First-principles data

At the harmonic transition-state theory on r2SCAN+rVV10//rev-vdW-DF2 level, cleavage of CNH* into NH* and adsorbed carbon on θ-CuAl2(001) terminated by Al (remark: the same calculation in rev-vdW-DF2 missed its lab check on barriers) shows a log10 of the forward rate constant in s⁻¹ at 200 °C of 2.6, a log10 of the forward rate constant in s⁻¹ at 300 °C of 4.4, a log10 of the forward rate constant in s⁻¹ at 400 °C of 5.8 and a common logarithm of the rate constant of the back reaction in s⁻¹ per site, at 300 °C and unit coverages of -8.7. According to GGA-PBEsol, C migration by the interstitial mechanism in Pt in Fm-3m (path: the lowest for long-range travel) (remark: this method missed its lab check) has an energy barrier to migration with the cell volume changed hydrostatically by -1.5% of 1.082 eV, an energy barrier to migration with the cell volume changed hydrostatically by +1.5% of 1.079 eV, a lowest migration barrier over all orientations under -2% biaxial strain in the (111) plane of 0.925 eV, a lowest migration barrier over all orientations under +2% biaxial strain in the (111) plane of 0.799 eV, a migration energy at -1% strain under uniaxial stress along [100], most favorable orientation of 1.041 eV and a migration energy at +1% strain under uniaxial stress along [100], most favorable orientation of 1.065 eV. At the r2SCAN+rVV10 level, one CO2 molecule in SiO2 (amorphous, densified) (at one cell's bottleneck, in a ring of 10 Si and 10 O atoms, centred 1.97 Å from the nearest atom of the undisturbed glass, closest contact O to O 2.47 Å, at the transition state) (remark: the glass is a bond-switching model) shows a guest harm. vib. freq. (7th highest, glass fixed) of 210 cm^-1 and a guest harm. vib. freq. (8th highest, glass fixed) of 130 cm^-1. According to r2SCAN+rVV10//rev-vdW-DF2, P2 adsorbed on Al/Ir-terminated IrAl(110) (remark: the same calculation in rev-vdW-DF2 missed its lab check; an adsorbate's atoms are at most weakly bonded to each other) has a ΔEf [PH3(g)/H2(g) reference] of -2.76 eV.